First-principles data

We ran DFT (r2SCAN) on a pair made of a gallium substitutional on zirconium and a strontium substitutional on zirconium in m-ZrO₂ (charge -3) (remark: such values missed their lab check, which had only other elements) and found that its initial-state Zr 3d binding-energy shift from the perfect crystal (one atom 2.9 Å from the defect's centre) is -0.90 eV and its initial-state Zr 3d binding-energy shift from the perfect crystal (one atom 3.0 Å from the defect's centre) is -0.57 eV.